Rb₂AuCuTe₂ (No. 12) was studied in PBEsol, where its formation energy equals -0.56 eV per atom.

Within OFR2, WIrCu (No. 129) (remark: doubtful: it includes the strain energy of another functional's geometry) is found to have a formation energy of -0.02 eV per atom.